First-principles data

formula  system  functional  remark  energy change on dissociation at 0 K [eV]
the gas-phase dissociation Al(iBu)Cl2⁻ → AlCl2⁻ + iBu  -  ωB97M-V//ωB97X-D3(BJ)  not checked against measurements  1.82
gas-phase dissociation ZrCpMe2⁺ → ZrMe2⁺ + Cp  -  ωB97M-V//ωB97X-D3(BJ)  not checked against measurements  4.81
gas-phase reaction CF₃CN⁻ → CF₂CN + F⁻  parent molecule: trifluoroacetonitrile  ωB97M-V//ωB97X-D3(BJ)  not checked against measurements  1.77
gas-phase dissociation GeMe3(SiMe3)⁺ → GeMe3 + SiMe3⁺  -  ωB97M-V//ωB97X-D3(BJ)  not checked against measurements  1.58
the gas-phase dissociation NiHBr⁻ → NiBr + H⁻  -  ωB97M-V//ωB97X-D3(BJ)  not checked against measurements  4.11
the gas-phase dissociation TaH2Cl⁻ → TaH2 + Cl⁻  -  ωB97M-V//ωB97X-D3(BJ)  not checked against measurements; a ground state's spin is unsure  2.71
GeF⁻ formation by gas-phase elimination of atomic I from GeFI⁻  -  ωB97M-V//ωB97X-D3(BJ)  not checked against measurements  3.27
gas-phase reaction CH₂FCH₂⁻ (weakly bound complex) → CH₂FCH + H⁻  parent molecule: 2-fluoroethyl radical  ωB97M-V//ωB97X-D3(BJ)  not checked against measurements; a ground state's spin is unsure  5.68
gas-phase dissociation Nb(NtBu)H3⁺ (rearranged) → Nb(NtBu)H2 + H⁺  -  ωB97M-V//ωB97X-D3(BJ)  not checked against measurements  9.02
gas-phase reaction CHCl₂Br⁻ (weakly bound complex) → CCl₂Br + H⁻  -  ωB97M-V//ωB97X-D3(BJ)  not checked against measurements  4.47
the gas-phase dissociation Mo(CO)2(PH3)⁻ → Mo(CO)2⁻ + PH3  -  ωB97M-V//ωB97X-D3(BJ)  not checked against measurements  1.48
gas-phase dissociation Mo(NtBu)2H2⁻ → Mo(NtBu)H2 + NtBu⁻  -  ωB97M-V//ωB97X-D3(BJ)  not checked against measurements; the double hybrid and the other functionals disagree  6.01
gas-phase dissociation ZnMe(SiH3)⁺ → Zn(SiH3)⁺ + CH3  -  ωB97M-V//ωB97X-D3(BJ)  not checked against measurements  1.19
gas-phase reaction RhClBr₂⁻ → RhClBr + Br⁻  -  ωB97M-V//ωB97X-D3(BJ)  not checked against measurements; a ground state's spin is unsure  2.48
I atom loss from the rearranged gas-phase CoOI⁺ ion to give CoO⁺  -  ωB97M-V//ωB97X-D3(BJ)  not checked against measurements; unsure, as CCSD(T) disagrees  2.11
gas-phase dissociation PdMe2⁺ → PdMe⁺ + CH3  -  ωB97M-V//ωB97X-D3(BJ)  not checked against measurements  1.67
the gas-phase dissociation NtBu⁺ (rearranged) → tBu + N⁺  parent molecule: tert-butylnitrene  ωB97M-V//ωB97X-D3(BJ)  not checked against measurements  11.63
gas-phase dissociation Zr(NMe2)2(OH)2⁺ → Zr(NMe2)2(OH) + OH⁺  -  ωB97M-V//ωB97X-D3(BJ)  not checked against measurements  11.37
gas-phase dissociation Mg(vinyl)2⁺ → Mg(vinyl) + C2H3⁺  -  ωB97M-V//ωB97X-D3(BJ)  not checked against measurements  3.16
reaction ZnCl₂(NH₃)⁺(g) → ZnCl(NH₃)(g) + Cl⁺(g)  -  ωB97M-V//ωB97X-D3(BJ)  not checked against measurements  7.73
the gas-phase dissociation RuMe4⁻ → RuMe3 + CH3⁻  -  ωB97M-V//ωB97X-D3(BJ)  not checked against measurements  2.93
gas-phase dissociation SnF4(C2H4)⁺ (in loosely held pieces) → SnF3(C2H4)⁺ + F  -  ωB97M-V//ωB97X-D3(BJ)  not checked against measurements  2.45
gas-phase dissociation PhPO3H2⁺ → C6H6O2P⁺ (SMILES O=[P](O)c1ccccc1) + OH  parent molecule: phenylphosphonic acid  ωB97M-V//ωB97X-D3(BJ)  not checked against measurements  2.71
the gas-phase dissociation BMe2(NMe2)⁺ → BMe(NMe2) + CH3⁺  -  ωB97M-V//ωB97X-D3(BJ)  not checked against measurements  5.77
the gas-phase dissociation ZrCl3(OtBu)⁻ → ZrCl3⁻ + OtBu  -  ωB97M-V//ωB97X-D3(BJ)  not checked against measurements; a ground state's spin is unsure  4.73
Br atom loss from the rearranged gas-phase SO₂Br⁺ ion to give SO₂⁺  -  ωB97M-V//ωB97X-D3(BJ)  not checked against measurements  2.66
the gas-phase dissociation MoHF5⁺ (rearranged) → MoF5 + H⁺  -  ωB97M-V//ωB97X-D3(BJ)  not checked against measurements  6.63
the gas-phase dissociation LaO⁻ → La⁻ + O  -  ωB97M-V//ωB97X-D3(BJ)  not checked against measurements; an atom's spin-orbit lowering may be too small; the ion may have a lower form  8.47
the gas-phase dissociation MoO(OH)⁻ → Mo(OH) + O⁻  -  ωB97M-V//ωB97X-D3(BJ)  not checked against measurements; unsure, as CCSD(T) disagrees  6.10
dissociation of gas-phase MoBr(CO)⁺ into Mo(CO)⁺ and Br  -  ωB97M-V//ωB97X-D3(BJ)  not checked against measurements  2.47
dissociation of gaseous SiH(OH)₂⁻ into SiH(OH)⁻ and OH  -  ωB97M-V//ωB97X-D3(BJ)  not checked against measurements  4.78
gas-phase dissociation TaEtCl2⁻ → TaCl2⁻ + C2H5  -  ωB97M-V//ωB97X-D3(BJ)  not checked against measurements; a ground state's spin is unsure  2.34